Crystal	Space group	Method	Remark	Total energy with respect to the C2/m configuration with 67% unlike-atom pairs [meV per atom]
Ti6AlGa2N3	C2/c	HSE12s	doubtful: it includes the strain energy of another functional's geometry	-0.018
CsAgAu$_2$Se$_2$	No. 15	MS0	doubtful: it includes the strain energy of another functional's geometry	3.525